Simulation summary

Task: estimate the HSE06 on a learned potential's paths result for migration of the Zn vacancy in ZnCN2 (I-42d, tetragonal) (ion charge: 2, path: the easiest).
Answer: migration barrier 0.67 eV

Task: estimate the DFT (r2SCAN) result for the (001) face of Co-Ga-Al compound Co2GaAl (P4/mmm, tetragonal) (outermost layer 2 Co, subsurface GaAl).
Answer: work function 4.22 eV

Task: estimate the r2SCAN with HSE06 band edges result for an O vacancy defect in bismuth zinc vanadium oxide (BiZn2VO6) (P-1, triclinic) (most favourable growth environment for this defect, position 2i, (x, y, z) = (0.44, 0.62, 0.19)).
Answer: formation energy with Fermi level in mid gap 0.36 eV

Q: What does r2SCAN with HSE06 band edges give for Zr incorporated on the Tm sublattice in rubidium thulium oxide (RbTmO2) (R-3m, rhombohedral) (remark: further charges may be stable)?
A: The emission width at 300 K (hole capture at charge 0) is 0.63 eV.

Task: estimate the DFT (r2SCAN) result for S incorporated on the O sublattice in cubic In2O3 (remark: the host may rearrange around S_O(+4); S_O(+4) may not be converged).
Answer: metastable transition level above valence band (+4/+3) 0.52 eV

Task: estimate the DFT (r2SCAN) result for the (100) face of Cu2ZnSiTe2S2 (C2, monoclinic) (outermost layer a half-occupied layer of Cu, subsurface Te).
Answer: calculated gap at face 1.11 eV

Q: What does DFT (r2SCAN) give for the (111) face of anti-bixbyite Ca3N2 (outermost layer 3 Ca, subsurface 3 Ca and 3 Ca, from the bulk band edges)?
A: The electron affinity is 0.94 eV.

Task: estimate the r2SCAN with HSE06 band edges result for Cl incorporated on the S sublattice in DyPS4 (I41/acd, tetragonal) (32g site at (0.09, 0.11, 0.0), under growth conditions most favorable to the defect) (remark: further charges may be stable).
Answer: formation energy with Fermi level at valence band top (charge +1) -0.44 eV, formation energy with Fermi level at valence band top (charge 0) 1.40 eV and formation energy with Fermi level at valence band top (charge -1) 3.21 eV

Task: estimate the r2SCAN with HSE06 band edges result for C incorporated on the N sublattice in hexagonal InN (μ_i fixed by the host's decomposition phases) (remark: further charges may be stable).
Answer: formation energy with Fermi level at valence band top (charge +1) 3.24 eV, formation energy with Fermi level at valence band top (charge 0) 3.17 eV and formation energy with Fermi level at valence band top (charge -1) 3.89 eV

Q: What does r2SCAN+rVV10 with HSE06 band edges give for Al incorporated on the W sublattice in tungstenite (WS2) (P63/mmc, hexagonal) (at the chemical potential limit most favorable to the defect) (remark: further charges may be stable)?
A: The formation energy with Fermi level at valence band top (charge +1) is 3.69 eV, the formation energy with Fermi level at valence band top (charge 0) is 3.35 eV and the formation energy with Fermi level at valence band top (charge -1) is 3.73 eV.

Task: estimate the DFT (r2SCAN) result for the (101) surface of VRhZn (P4/nmm) (ending in half a plane of Rh over VZn).
Answer: tensile surface stress averaged over directions 4.2 N/m

Q: What does hybrid DFT (HSE06) give for O vacancy in Sr2ZnO3 (Pnma) (site 4c at 0.17 0.25 0.77) (remark: further charges may be stable)?
A: The transition level above valence band (+2/+1) is 2.59 eV, the transition level below conduction band (+2/+1) is 1.70 eV, the transition level above valence band (+1/0) is 3.01 eV and the transition level below conduction band (+1/0) is 1.28 eV.

Task: estimate the r2SCAN+U result for a random alloy of Mn1.5Ni1.5V2O8 (Cmce, orthorhombic).
Answer: volume 11.3 Å³ per atom

Q: What does DFT (r2SCAN) give for the (112) face of Ta-W-Ir compound Ta3WIr4 (Pmmm, orthorhombic) (outermost layer Ta3WIr4, subsurface Ta3WIr4)?
A: The work function is 4.73 eV.

Task: estimate the DFT (r2SCAN) result for the (111) face of lanthanum rhodium boride (La2Rh6B) (Fm-3m, cubic) (outermost layer LaRh3, subsurface B).
Answer: outer atoms move out from slab middle (La) 0.24 Å and outer atoms move out from slab middle (Rh) -0.13 Å

Q: What does DFT (r2SCAN) give for the (101) surface of Mg6CrVO8 (P4/mmm) (ending in MgCrO2 over Mg2O2 and, on the other side, ending in Mg2O2 over MgVO2)?
A: The mean surface energy is 1.52 J/m² and the mean tensile surface stress averaged over directions is 2.6 N/m.